First-principles data

amorphous oxide with a metal composition of In:Ga:Zn = 2:1:1, O atom (bonded to 1 In, 1 Ga and 2 Zn; 3.04 Å from the defect) at an O vacancy holding one H (charge -1; as H on metal; the missing O was bonded to 1 Ga and 2 Zn; nearest metals Zn at 1.6 Å, Ga at 1.6 Å, Zn at 2.6 Å, Zn at 2.7 Å and Zn at 3.4 Å) | HSE06 on r2SCAN geometries (remark: such values missed their lab check; a learned potential made the glass; it may ionize in a larger cell; metals trap two of the electrons, and in HSE06 such forms are almost never as stable as charge +1) | electric quadrupole coupling constant C_Q of the O-17 nucleus: 2.29 MHz
4H-SiC(0001) with one Si–H bond at every outermost Si atom, band of the antisymmetric Hf-N stretch of N bonded to two C and Hf (mixed with the rock of CH3 bonded to N; symmetric N-C stretch of CH3 bonded to N; 2 modes per cell) at the reacting site after the step Si-H* + Hf(NMe2)4 → Si-Hf(NMe2)3* + HNMe2, lateral cell size 1.0 nm² | rev-vdW-DF2 (remark: the product may have lower forms) | harmonic vibrational frequency (intensity-weighted average): 533 cm⁻¹